orthorhombic PbClBr (Pnma, No. 62), tin replacing lead, 1 in 8 | DFT-PBEsol | substitution energy: 0.44 eV
monoclinic In$_{3}$Al$_{2}$P$_{3}$Sb$_{2}$ (Cm, No. 8), germanium replacing phosphorus (site 3 of 3), 1 in 9 | PET-OMAD-S+D3(BJ) (machine-learned potential) | substitution energy: 1.22 eV
tetragonal La$_{8}$PtPd$_{5}$ (I$\bar{4}$, No. 82), gold replacing palladium (site 1 of 2), 1 in 10 | DFT-HSE06 | substitution energy: 0.37 eV
monoclinic Y$_{4}$Ge$_{7}$ (P2$_{1}$, No. 4), tin replacing germanium (site 2 of 7), 1 in 28 | MACE-MPA-0 (machine-learned potential) (remark: doubtful: the cells may differ in a second way, such as a distortion that only some of them made, so their differences needn't come from the stated change) | substitution energy: 0.35 eV
tetragonal CrMnPd$_{6}$ (P4/mmm, No. 123), iron replacing chromium, 1 in 4 | N12 (remark: doubtful: it includes the strain energy of another functional's geometry) | substitution energy: -0.21 eV
hexagonal MgMoN$_{2}$ (P6$_{3}$/mmc, No. 194), antimony replacing magnesium, 1 in 8 | DFT-PBEsol | substitution energy: 7.01 eV
La4Rh (I41/amd), Ca substituting for La, 1 in 24 | N12 (remark: doubtful: it includes the strain energy of another functional's geometry) | substitution energy: 0.35 eV
SnGe8Si3 (P1), Al substituting for Ge (site 6 of 8), 1 in 16 | r2SCAN+rVV10 | substitution energy: 0.45 eV